First-principles data

[DFT-r2SCAN] hexagonal HfSi₂ (hafnium disilicide) (P6₄22): bulk elastic modulus = 144 GPa
[DFT-r2SCAN] monoclinic LiBeN (P2₁/c): bulk elastic modulus = 99 GPa